Computed values

Cleavage fracture on a (0001) plane decorated with Li_Co substitutional defects in Co (space group P6_3/mmc) (4.78 Li per nm² or 1 per 4 primitive cells of the plane, neutral cell, cut between atomic planes 1.98 Å apart) was studied in PBEsol, where its maximum atomic moment m_max at a rigid cleavage opening of 0.25 Å equals 1.71 Bohr magnetons, its maximum atomic moment m_max at a rigid cleavage opening of 0.45 Å equals 1.73 Bohr magnetons, its maximum atomic moment m_max at a rigid cleavage opening of 0.55 Å equals 1.74 Bohr magnetons, its maximum atomic moment m_max at a rigid cleavage opening of 0.65 Å equals 1.74 Bohr magnetons, its maximum atomic moment m_max at a rigid cleavage opening of 0.9 Å equals 1.76 Bohr magnetons and its maximum atomic moment m_max at a rigid cleavage opening of 1.4 Å equals 1.76 Bohr magnetons. Within r2SCAN, Cd_Si in zinc-blende SiGe (an ordered alloy, in its lowest form at each charge) (remark: the spin is unsure; not checked against measurements) is found to have an algebraically smallest eigenvalue of Pij, the elastic dipole tensor, in the 0 charge state (positive if the crystal expands) of 3.5 eV, a second-largest principal component of the elastic dipole tensor for charge state 0 (positive if the defect expands the lattice) of 3.5 eV and a largest principal value of the elastic dipole tensor in charge state 0 (positive for lattice expansion) of 11.0 eV.